Computed values

Task: estimate the GGA-PBEsol result for LuF₃ (space group P-3m1) (applied [1-100]–[11-20] shear of +4.5%).
Answer: E_strain 5.223 meV per atom and shear stress τ 2.680 GPa

Task: estimate the PET-MAD-S 1.6 (machine-learned potential) result for CsSrF3 (space group R-3c).
Answer: mean atomic volume 21.5 Å³/atom

Task: estimate the r2SCAN meta-GGA result for FeCrSiGe (space group P21).
Answer: net magnetic moment μ 0.85 μB/atom

Q: What does PET-OMAD-S (machine-learned potential) give for Ag₆ZnSn (space group Pmm2)?
A: The lowest Γ-point phonon frequency excluding acoustic modes (imaginary reported as negative) is 59.94 cm⁻¹.

Q: What does PET-OMat-S (machine-learned potential) give for CdSn₅S₆ (space group Cmm2) (remark: doubtful: it includes the strain energy of another functional's geometry)?
A: The ΔE_f is -0.31 eV/atom.

Q: What does PW91 give for YAg (space group Cmcm) (at the lattice parameters of CaAg)?
A: The computed band gap is 0.00 eV.
Experimentally, unstrained YAg (B2 (CsCl type), Pm-3m) has a band gap of 0 eV (a metal, no gap).

Q: What does GGA-PBEsol give for WNb₂ (space group Fmmm)?
A: The mean atomic volume is 16.8 Å³/atom.

Q: What does GGA-PBE give for ordered TiSi₀.₅Ge₀.₅ (space group P2/m) ([100] axis strained uniaxially by -2.4%)?
A: The mean atomic volume is 15.2 Å³/atom.

Q: What does PBE+D3(BJ) give for NbWMo₂S₈ (space group Pmm2) ([100] axis strained uniaxially by -2%)?
A: The E_strain is 5.091 meV per atom and the uniaxial stress σ (positive in tension) is -4.565 GPa.

Q: What does PET-OMat-S (machine-learned potential) give for ScGaAl₂N₄ (space group Pm)?
A: The bulk elastic modulus is 168 GPa.

Q: What does GGA-PBEsol give for TiV₂NbO₈ (space group Cmmm) (-1.5% uniaxial deformation along [100], cell otherwise fixed)?
A: The net magnetic moment μ is 0.25 μB/atom.

Task: estimate the PBE+D3(BJ) result for K₂SnBr₆ (space group P4/mnc).
Answer: hole effective mass m_h* harmonically averaged over directions 1.258 m_0

Q: What does GGA-PBEsol give for wurtzite BeO (space group P63mc) (-1.5% uniaxial strain along [0001])?
A: The computed minimum direct band gap is 7.504 eV.
Experimentally, unstrained BeO (P63mc) has a band gap of 10.6 eV.

Task: estimate the GGA-PBE result for Ru4SiPd (space group P-6m2).
Answer: computed band gap 0.00 eV

Task: estimate the revPBE result for MnMoN₂ (space group P6₃/mmc).
Answer: DOS near E_F (about ±0.2 eV) 0.409 states/eV per atom and maximum spin magnetic moment on a single atom 2.148 μB

Q: What does LAK give for InGa2N3 (space group C2221) (remark: doubtful: it includes the strain energy of another functional's geometry)?
A: The energy relative to the ordered I-4m2 structure is -9.370 meV per atom.